First-principles data

The (110) facet of anti-PbCl2-type Rb2Te (9.4 Å film) was studied in PBEsol, where its electron affinity equals 1.6 eV. Experimentally, Rb2Te (phase not stated) has an electron affinity of 0.5 eV. Within PBEsol, the (100) facet of K2TiF5 (Immm, #71) (9.9 Å film) is found to have an electron affinity of 1.7 eV. The (010) facet of Ag2AuGaF6 (C2/m, #12) (12.8 Å film) was studied in WC, where its electron affinity equals 4.9 eV. Within r2SCAN+D3(BJ)+SOC, a two-dimensional crystal of In2Ga4Te5Se (Cm, #8) (2 layers) (remark: doubtful) is found to have an electron affinity of 3.6 eV. The (110) facet of Lu2Ge2O7 (C2/m, #12) (5.4 Å film) was studied in r2SCAN+D3(BJ), where its electron affinity equals 3.2 eV. Within rVV10, a two-dimensional crystal of Sc2CF2 (P-3m1, #164) (2 layers) is found to have an electron affinity of 4.1 eV. Within HSE06, the (010) facet of FrPbSb (C2/m, #12) (9.2 Å film) is found to have an electron affinity of 2.9 eV. Within GAM, the (010) surface of NaPSe3 (C2/m) (15.3 Å film) is found to have an electron affinity of 3.1 eV. A sheet of BSe (R3m) (1 layer) was studied in rVV10, where its electron affinity equals 3.1 eV. The (101) facet of Ca3Ga2O6 (I4/mmm, #139) (3.7 Å film) was studied in LDA, where its electron affinity equals 3.6 eV. The (11-20) surface of HgIn4P4S (R3m) (6.2 Å film) was studied in PBEsol, where its electron affinity equals 4.6 eV. Within LDA, the (11-20) facet of LiLuTe2 (P-3m1, #164) (8.4 Å film) is found to have an electron affinity of 3.9 eV. Within HSE06, the (010) surface of InGa4As4Sb (Cm) (6.2 Å film) is found to have an electron affinity of 4.5 eV. The (100) facet of BeZnS2 (Pna2_1, #33) (15.5 Å film) was studied in HISS, where its electron affinity equals 2.4 eV. Within SG4, the (100) facet of RbZnInAs2 (C2/m, #12) (20.2 Å film) is found to have an electron affinity of 3.3 eV. A neutral vacancy on the Se sublattice (next to 1 Ga and 3 Rh) in a sheet of RhGaSe3 (20-atom cell) was studied in TASK (remark: doubtful), where its electron affinity equals 4.3 eV. Within HSEsol, a two-dimensional crystal of InGaSe3 (Cmc2_1, #36) (2 layers) is found to have an electron affinity of 4.8 eV. Within PBEsol, the (11-20) facet of AgF2H (R-3m, #166) (5.5 Å film) is found to have an electron affinity of 3.9 eV. Within LDA, the (100) facet of Cu2SiSSe2 (Cmc2_1, #36) (11.4 Å film) is found to have an electron affinity of 3.7 eV. The (010) facet of Ba2CaMoO6 (C2/m, #12) (8.8 Å film) was studied in HLE17, where its electron affinity equals 4.6 eV. Within HSE06+D3, a two-dimensional crystal of HgB2C8N8 (P-3m1, #164) (2 layers) is found to have an electron affinity of 4.6 eV. Within PBEsol, the (100) facet of CsBeF3 (P2_12_12_1, #19) (7.2 Å film) is found to have an electron affinity of 0.8 eV. The (100) facet of Cs2PtHgBr6 (I4/mmm, #139) (15.6 Å film) was studied in SCAN+rVV10, where its electron affinity equals 4.6 eV. Within HSE06, the (001) facet of RbAgS3 (C2/c, #15) (3.5 Å film) is found to have an electron affinity of 2.2 eV.